DFT results

Q: What does r²SCAN give for Y4Al4O11 (space group P1, triclinic)?
A: The mean atoms-in-molecules (AIM) basin volume for Y is 12.2 Å3, the mean atoms-in-molecules (AIM) basin volume for Al is 5.1 Å3 and the mean atoms-in-molecules (AIM) basin volume for O is 12.2 Å3.